reactant complex of the gas-phase abstraction Ru(EtCp)(dmpd) + F → Ru(CH3C(CH2)CHC(CH2)CH2)(EtCp) + HF, doublet; dmpd: 2,4-dimethylpentadienyl; ωB97X-D3(BJ); ΔS(298 K, 1 bar) relative to separated reactants: -113.1 J/(mol K); d(Ru–F) of the additional bond between the reactants: 1.97 Å; Ru-F Mayer bond order (extra bond between the reactants): 0.62; total Hirshfeld charge of the reactant 1 fragment: 0.34 e; net spin population on the first reactant fragment: 0.91
reactant complex of the gas-phase silylation Hf(N(CH3)2)4 + SiH2Cl2 → Hf(N(CH3)2)3(SiHCl2) + HN(CH3)2, singlet; ωB97X-D3(BJ); ΔS(298 K, 1 bar) relative to separated reactants: -202.5 J/(mol K); d(Hf–Cl) of the additional bond between the reactants: 2.73 Å; Hf-Cl Mayer bond order (extra bond between the reactants): 0.38; d(N–Si) of the additional bond between the reactants: 1.95 Å; N-Si Mayer bond order (extra bond between the reactants): 0.66; total Hirshfeld charge of the reactant 1 fragment: 0.18 e